Calculated properties

In5Sb3SnTe (P1, #1), O_i
functional: the study of a defect (r2SCAN+rVV10, against HSE06's band edges)
defect formation energy at mid-gap under the most favorable growth conditions: 1.73 eV
ΔE_f of the interstitial (E_F at mid-gap, μ of the pure element): -1.45 eV

Cu2MoO4 (Fddd), Ti on Mo's site
functional: the study of a defect (r2SCAN, against HSE06's band edges, with one trapped carrier's self-interaction removed)
defect formation energy at mid-gap under the most favorable growth conditions: 1.65 eV

Zn2AlO2N (Cmc21), Cr on Al's site
functional: the study of a defect (r2SCAN, against HSE06's band edges)
defect formation energy at mid-gap under the most favorable growth conditions: 0.37 eV

ordered Mg0.5Zn0.5SiAs2 (I-4, #82), In_Si
functional: the study of a defect (r2SCAN, against HSE06's band edges)
defect formation energy at mid-gap under the most favorable growth conditions: 0.37 eV
defect formation energy at mid-gap on the lowest-energy site under the most favorable growth conditions: 0.37 eV

chalcopyrite magnesium germanium arsenide, B_Ge
functional: the study of a defect (r2SCAN, against HSE06's band edges, with one trapped carrier's self-interaction removed)
defect formation energy at mid-gap under the most favorable growth conditions: 1.25 eV

ordered Mg0.25Hg0.5Cd0.25Se (I-42m, #121), K_i
functional: the study of a defect (r2SCAN+rVV10, against HSE06's band edges)
defect formation energy at mid-gap under the most favorable growth conditions: 1.16 eV
ΔE_f of the interstitial (E_F at mid-gap, μ of the pure element): -0.99 eV

Bi12SiO20 (bismuth silicon oxide) (I23, #197), In_Si
functional: the study of a defect (r2SCAN, against HSE06's band edges)
defect formation energy at mid-gap under the most favorable growth conditions: 0.45 eV

ordered GaSb0.75As0.25 (P-43m, #215), Fe_i
functional: the study of a defect (r2SCAN+rVV10, against HSE06's band edges)
defect formation energy at mid-gap under the most favorable growth conditions: 2.04 eV
ΔE_f of the interstitial (E_F at mid-gap, μ of the pure element): 1.99 eV

M'-yttrium tantalate, Ca_Y
functional: the study of a defect (r2SCAN, against HSE06's band edges, with one trapped carrier's self-interaction removed)
defect formation energy at mid-gap under the most favorable growth conditions: -0.02 eV

Ag6GeO8S (I4_1/amd, #141), Fe_Ge
functional: the study of a defect (r2SCAN, against HSE06's band edges)
defect formation energy at mid-gap under the most favorable growth conditions: 0.97 eV
defect formation energy at mid-gap on the lowest-energy site under the most favorable growth conditions: 0.97 eV

CdCu2GeSeTe3 (Cm, #8), Ni_Cu
functional: the study of a defect (r2SCAN+rVV10, against HSE06's band edges)
defect formation energy at mid-gap under the most favorable growth conditions: 0.80 eV

Bi2O5Zr (Pnma, #62), Ag_Bi
functional: the study of a defect (r2SCAN, against HSE06's band edges, with one trapped carrier's self-interaction removed)
defect formation energy at mid-gap under the most favorable growth conditions: 0.00 eV